Calculated properties

crystal & symmetry & method & result \\
\hline
CrRbFr2F6 & Fm-3m, #225 & r2SCAN+U & site moments (Cr) 2.42 μB \\
Re4PrSi2 & Cmmm, #65 & r²SCAN & permittivity at 633 nm (ε1) 10; permittivity at 633 nm (ε2) 12 \\
Zn4Mg & Cmcm, #63 & r²SCAN & absorption of a small sphere in water (400 to 700 nm) 5.1 μm²/μm³; absorption of a small sphere in water (700 to 1350 nm) 1.6 μm²/μm³ \\
NaCs3Se2 & Ibam, #72 & r2SCAN+rVV10 & electron mass (along a) 0.28 m_e; electron mass (along b) 0.34 m_e; electron mass (along c) 0.37 m_e \\
Ti11Ba4O26 & P1, #1 & r2SCAN shifted to the HSE06 gap & onset of direct absorption at 1 per μm 4.54 eV; calculated onset above band gap 0.08 eV; onset of direct absorption at 10 per μm 4.82 eV; direct absorption at 589 nm 0.00 per μm; efficiency of an ideal solar cell 0.5 μm thick by direct absorption 0.0 % \\
Zr2AtCl5 & Amm2 & r2SCAN+rVV10 shifted to the HSE06 gap & onset of direct absorption at 10 per μm 1.02 eV; efficiency of an ideal solar cell 0.5 μm thick by direct absorption 25.7 % \\
BaAsO3 & P1 & r²SCAN & energy above hull 81 meV/atom; cohesive energy 4.94 eV/atom; density 4.67 g/cm³ \\
CsScPo2 & P63/mmc & r2SCAN+rVV10 & hole mass (in the ab plane) 0.30 m_e \\
CuPd6Nb & P4/mmm, #123 & r²SCAN & volume 15 Å³ per atom \\
Sn2Au3Ge2 & C2/m, #12 & r²SCAN & bulk modulus 74 GPa \\
Sn3Au4 & I-43d, #220 & r²SCAN & colour CIELAB (L*) 92; colour CIELAB (a*) 0.00; colour CIELAB (b*) 1; colour CIELAB (C*) 1 \\
Zn5YSr4 & P4/mmm, #123 & r²SCAN & mean Bader charge (Sr) 1.22 e; mean Bader charge (Y) 1.48 e; mean Bader charge (Zn) -1.27 e \\
Hf2MgSc4 & R-3m, #166 & r²SCAN & mean Bader basin volume (Sc) 20.6 Å³; mean Bader basin volume (Mg) 22.2 Å³; mean Bader basin volume (Hf) 27.0 Å³ \\
Ba3Pt4Zn7 & C2/m & r²SCAN & colour CIELAB (L*) 79; colour CIELAB (a*) -3; colour CIELAB (b*) 8; colour CIELAB (C*) 8 \\
Cd4Be3Si3O12S & P-43n & r2SCAN shifted to the HSE06 gap & refractive index at long wavelengths 1.74; electronic permittivity 3.04; refractive index at 589 nm 1.77; Abbe number 40; onset of direct absorption at 1 per μm 4.94 eV; calculated onset above band gap 0.28 eV \\
MgAgZnGa2 & Cmcm & r²SCAN & permittivity at 633 nm (ε1) -25; permittivity at 633 nm (ε2) 23 \\
Al3La6S14 & P3, #143 & r²SCAN & states at the Fermi level per eV per atom of its element (La 5d) 0.042; states at the Fermi level per eV per atom of its element (La 4f) 0.043; states at the Fermi level per eV per atom of its element (Al 3p) 0.017; states at the Fermi level per eV per atom of its element (S 3p) 0.58 \\
Al4YGd3O12 & Pm, #6 & r²SCAN & magnetic moment 0.3 μB per atom \\
Ni3Y4C5 & C2/m, #12 & r²SCAN & bulk modulus 118 GPa \\
NaK3Cs2Br6 & C2/m, #12 & r2SCAN+rVV10 & distance to the next valence band 0.01 eV \\
SiSb2 & Pbam, #55 & r2SCAN+rVV10 shifted to the HSE06 gap & calculated onset above band gap 0.14 eV; onset of direct absorption at 10 per μm 1.73 eV; direct absorption at 589 nm 24 per μm; efficiency of an ideal solar cell 0.5 μm thick by direct absorption 23.9 % \\
KRb2OBr & P4/mmm, #123 & HSE06 & calculated band gap 1.8 eV \\
CdTlSeCl & P3m1, #156 & r2SCAN+rVV10 & hole mass (in the ab plane) 1.5 m_e; hole mass (along c) 0.49 m_e \\
GaRh4Y2Si3 & P-4m2, #115 & r²SCAN & wavelength (dip in reflectance) 520 nm; reflectance (dip in reflectance) 44 % \\